Calculations on AlVO<sub>3</sub> [R3c] with r2SCAN+rVV10 yield a theoretical density of 4.53 g cm⁻³, a ΔE vs. competing phases of 58 meV/atom and a cohesive energy (E<sub>coh</sub>) of 6.42 eV/atom.
With DFT (PBE), we obtain for La3Nb2N6 [I4/mmm] a net magnetization of 0.00 μB/atom.
Calculations on Sc<sub>3</sub>Mn<sub>2</sub>Ge<sub>3</sub> [Cmcm] with DFT (PBE) yield a theoretical density of 5.46 g cm⁻³, a ΔE vs. competing phases of 25 meV/atom, a cohesive energy (E<sub>coh</sub>) of 4.52 eV/atom and a density of states at the Fermi level of 0.78 per eV per atom.
Calculations on YMn₂O₄ [P2₁/m, No. 11] with DFT (r2SCAN) yield a formation energy per atom of -2.67 eV/atom.
Calculations on Li2BeTiO4 [Pc] with DFT (r2SCAN) yield a net magnetization of 0.00 μB/atom.
Calculations on TbAuIn [P-62m] with DFT (PBE) yield a B<sub>0</sub> of 84 GPa.
With DFT (r2SCAN), we obtain for Ge<sub>4</sub>P<sub>3</sub>H<sub>7</sub> [R3] a cell volume per atom of 18.2 A^3/atom.
With DFT (r2SCAN), we obtain for TaNiIr [Imm2] a calculated bandgap of 0.00 eV.
With DFT (r2SCAN), we obtain for BaGdAuSe<sub>3</sub> [Cmcm] a G-modulus of 23 GPa and a Young's modulus of 59 GPa.
Calculations on BaY<sub>2</sub>MgO<sub>5</sub> [Immm] with DD-r2SCANH with spin-orbit coupling yield a smallest vertical gap relative to the band gap E<sub>g</sub>, both from DD-r2SCANH of 0.00 eV.
Calculations on K<sub>3</sub>CrTe<sub>3</sub> [P6<sub>3</sub>/mcm] with DFT (r2SCAN) yield a formation energy per atom of -0.88 eV/atom.
With DFT (r2SCAN), we obtain for Cs5BiCrO3 [Cmcm] a calculated direct gap E<sub>g</sub>^dir of 0.19 eV.